First-principles data

DFT (LDA) predicts that Al2SeS (P3m1) (P3m1 ordering, 33% unlike pairs) (remark: doubtful: it includes the strain energy of another functional's geometry) has an energy per atom referenced to the P-6m2-ordered phase with 33% unlike pairs of 0.168 meV per atom. DFT (LDA) gives TaAsCl (P63mc) (remark: doubtful: it includes the strain energy of another functional's geometry) an energy per atom referenced to the P-6m2-ordered phase with 33% unlike pairs of -50.24 meV per atom. PET-OMat-S+D3(BJ) (machine-learned potential) gives In2SeS (P-3m1) (P3m1 ordering, 0% unlike pairs) an energy per atom referenced to the P-6m2-ordered phase with 33% unlike pairs of 0.018 meV per atom. DFT (r2SCAN) gives TaNbC2 (P3m1) (remark: doubtful: it includes the strain energy of another functional's geometry) an energy per atom referenced to the P-6m2-ordered phase with 33% unlike pairs of -0.758 meV per atom. MACE-MPA-0+D3(BJ) (machine-learned potential) predicts that Ga2SeS (P3m1) (P3m1 order with 33% unlike pairs) has an energy per atom referenced to the P-6m2-ordered phase with 33% unlike pairs of 1.726 meV per atom. PET-MAD-S 1.6 (machine-learned potential) predicts that ScTaInC (P-6m2) (P-6m2 order with 0% unlike pairs) has an energy per atom referenced to the P-6m2-ordered phase with 33% unlike pairs of 63.30 meV per atom.